Ag₅BaS₄ (P1̄, No. 2) | r2SCAN+rVV10 | elastic constant C11 42.7 GPa | elastic constant C12 32.4 GPa | elastic constant C13 24.8 GPa | elastic constant C22 56.6 GPa | elastic constant C23 28.5 GPa | elastic constant C33 54.0 GPa
Ag₄ScLa₅ (P4/mmm, No. 123) | r2SCAN meta-GGA | elastic constant C11 69.6 GPa | elastic constant C12 40.7 GPa | elastic constant C13 42.0 GPa | elastic constant C33 63.6 GPa | elastic constant C44 23.1 GPa | elastic constant C66 24.0 GPa
ZnCuAg₂F₆ (P2₁/c, No. 14) | r2SCAN meta-GGA | elastic constant C44 24.0 GPa | elastic constant C55 23.3 GPa | elastic constant C66 30.8 GPa | elastic constant C15 -8.1 GPa | elastic constant C25 -1.4 GPa | elastic constant C35 0.9 GPa
MoP2O7 (P21) | r2SCAN+U | elastic constant C44 78.6 GPa | elastic constant C55 26.0 GPa | elastic constant C66 66.9 GPa | elastic constant C15 -16.5 GPa | elastic constant C25 -31.8 GPa | elastic constant C35 -17.2 GPa
Mo₂Er₂C₃ (C2/m, No. 12) | r2SCAN meta-GGA | elastic constant C11 334 GPa | elastic constant C12 111 GPa | elastic constant C13 112 GPa | elastic constant C22 304 GPa | elastic constant C23 93.5 GPa | elastic constant C33 290 GPa
SiTeSe (C2/m, No. 12) | r2SCAN+rVV10 (remark: elastically unstable) | elastic constant C46 0.4 GPa
AlPt₃Fe₂ (Cmmm, No. 65) | r2SCAN meta-GGA | elastic constant C11 307 GPa | elastic constant C12 182 GPa | elastic constant C13 157 GPa | elastic constant C22 303 GPa | elastic constant C23 156 GPa | elastic constant C33 311 GPa
α-sodium vanadium oxyphosphate | r2SCAN+U | elastic constant C44 47.1 GPa | elastic constant C55 74.4 GPa | elastic constant C66 63.0 GPa | elastic constant C15 26.6 GPa | elastic constant C25 7.5 GPa | elastic constant C35 11.2 GPa
Zn₅AgY₆ (Cmmm, No. 65) | r2SCAN meta-GGA | elastic constant C11 120 GPa | elastic constant C12 29.3 GPa | elastic constant C13 50.7 GPa | elastic constant C22 121 GPa | elastic constant C23 49.4 GPa | elastic constant C33 98.5 GPa
MgTiRh (P4/nmm) | r2SCAN meta-GGA | elastic constant C11 222 GPa | elastic constant C12 65.3 GPa | elastic constant C13 58.4 GPa | elastic constant C33 123 GPa | elastic constant C44 77.9 GPa | elastic constant C66 65.6 GPa
WCa₂SrN₄ (Pmn2₁, No. 31) | r2SCAN meta-GGA | elastic constant C11 142 GPa | elastic constant C12 97.9 GPa | elastic constant C13 80.7 GPa | elastic constant C22 123 GPa | elastic constant C23 62.5 GPa | elastic constant C33 82.4 GPa
Au₆Ni (C2/m, No. 12) | r2SCAN meta-GGA (remark: elastically unstable) | elastic constant C46 17.6 GPa
PdNiSrAs₂ (I4/mmm, No. 139) | r2SCAN meta-GGA | elastic constant C11 146 GPa | elastic constant C12 78.6 GPa | elastic constant C13 69.0 GPa | elastic constant C33 174 GPa | elastic constant C44 54.3 GPa | elastic constant C66 38.5 GPa
Ti₅Sc (P6̄2m, No. 189) | r2SCAN meta-GGA | elastic constant C11 152 GPa | elastic constant C12 62.9 GPa | elastic constant C13 49.3 GPa | elastic constant C33 157 GPa | elastic constant C44 49.6 GPa
PdIrY₂Si₄ (Amm2, No. 38) | r2SCAN meta-GGA | elastic constant C44 60.6 GPa | elastic constant C55 56.1 GPa | elastic constant C66 45.6 GPa
Sc3GeTe2 (C2/c) | r2SCAN meta-GGA | elastic constant C11 120 GPa | elastic constant C12 36.1 GPa | elastic constant C13 46.7 GPa | elastic constant C22 132 GPa | elastic constant C23 47.5 GPa | elastic constant C33 117 GPa
two-layer pseudowollastonite (monocalcium silicate) | r2SCAN meta-GGA | elastic constant C46 -0.9 GPa
C₆H₈CuIN₂ (P2₁/c, No. 14) | r2SCAN+rVV10 | elastic constant C11 95.0 GPa | elastic constant C12 13.3 GPa | elastic constant C13 8.3 GPa | elastic constant C22 21.6 GPa | elastic constant C23 10.4 GPa | elastic constant C33 26.3 GPa
Zn₉Ir₂Ca₃ (Immm, No. 71) | r2SCAN meta-GGA | elastic constant C44 21.2 GPa | elastic constant C55 47.4 GPa | elastic constant C66 46.9 GPa
Pt₃Rb₂S₄ (Fmmm, No. 69) | r2SCAN+rVV10 | elastic constant C44 16.2 GPa | elastic constant C55 6.2 GPa | elastic constant C66 10.5 GPa
GaBi₃O₆ (P2₁/c, No. 14) | r2SCAN meta-GGA | elastic constant C46 -5.7 GPa
C₁₀H₅Cl₂NO₂ (P1̄, No. 2) | r2SCAN+rVV10 | elastic constant C11 20.4 GPa | elastic constant C12 9.2 GPa | elastic constant C13 9.9 GPa | elastic constant C22 25.3 GPa | elastic constant C23 11.0 GPa | elastic constant C33 29.6 GPa
C₂₆H₂₂CuN₄O₁₀ (P1̄, No. 2) | r2SCAN+rVV10 | elastic constant C24 0.5 GPa | elastic constant C25 3.3 GPa | elastic constant C26 -1.5 GPa | elastic constant C34 5.7 GPa | elastic constant C35 -8.1 GPa | elastic constant C36 -1.3 GPa
Ga₃ZnON₃ (P1, No. 1) | r2SCAN meta-GGA | elastic constant C11 313 GPa | elastic constant C12 131 GPa | elastic constant C13 97.5 GPa | elastic constant C22 312 GPa | elastic constant C23 97.1 GPa | elastic constant C33 347 GPa